Within r²SCAN+rVV10, C9H11ClFNPd in P-1, no. 2 is found to have an electron density-of-states effective mass of 14 m_e, an effective density of states at the conduction band edge at room temperature of 1.3e+21 cm⁻³, an energy difference between the first and second conduction bands of 0.00 eV, a mh of 7.4 m_e, a density of states effective mass of holes of 6.4 m_e and an effective density of states for holes at room temperature of 4e+20 cm⁻³.

Within DFT (r2SCAN), LiPrO2 in P2_1/c, no. 14 is found to have a mean Li Bader volume of 3.0 Å^3, a mean Pr Bader volume of 17.0 Å^3 and a mean O Bader volume of 15.4 Å^3.

Within DFT (r2SCAN), Mo3Al2GeSi3 in C2 is found to have a bare intraband plasma frequency ħω_p of 2.68 eV, a lowest principal unscreened plasma frequency of 2.15 eV, a lowest bulk plasmon energy of 20.75 eV, a solar energy absorption of an opaque layer of 54 %, a luminous transmittance of a 10 nm thick film of 22 % and a width of the energy range where the principal components of Re ε differ in sign of 0.00 eV.

Within r²SCAN shifted to the HSE06 gap, Zn3Ga2Cr12S24 in I-4m2, no. 119 is found to have a theoretical excess of the optical onset over the energy gap of 0.44 eV, an energy at which direct absorption first reaches 10 per micrometre of 2.60 eV, an α at 589 nm (direct transitions only) of 0.50 per μm and a photovoltaic efficiency limit of a 0.5 μm film from direct optical transitions of 16.2 %.

Within DFT (r2SCAN), NpB12 in Fm-3m is found to have an ε′(633 nm) of 10 and an ε2 at 633 nm of 17.

Sc2PdAl8 in P4/mmm, no. 123 was studied in DFT (r2SCAN), where its Sc 3d projected DOS at the Fermi level (states/eV per Sc atom) equals 0.53, its Pd 4d projected DOS at the Fermi level (states/eV per Pd atom) equals 0.11 and its Al 3p projected DOS at the Fermi level (states/eV per Al atom) equals 0.19.

RbMn(PO4)2 in P-1, no. 2 was studied in hybrid DFT (HSE06), where its largest sphere-integrated Mn moment magnitude equals 2.61 Bohr magnetons and its largest sphere-integrated O moment magnitude equals 0.27 Bohr magnetons.

Within r²SCAN+rVV10, Na3ErBi2Se6 in C2/m (remark: 4f levels left out) is found to have a theoretical minimum direct band gap of 2.35 eV.